Simulation summary

Crystal & Space group & Theory & Result & experimental value \\
\hline
CrMoO$_4$ & C2/m, no. 12 & DFT (PBE) & calculated density 5.59 g/cm³; formation energy with respect to competing phases 5 meV per atom; E$_{coh}$ per atom 5.79 eV per atom & - \\
BiOF & P4/nmm, no. 129 & DFT (PBE) & calculated density 7.54 g/cm³; formation energy with respect to competing phases 149 meV per atom; E$_{coh}$ per atom 3.92 eV per atom; density of states at the Fermi energy 0.20 per eV per atom & BiOF (zavaritskite, P4/nmm): density 9.21 g/cm³ (from X-ray cell) \\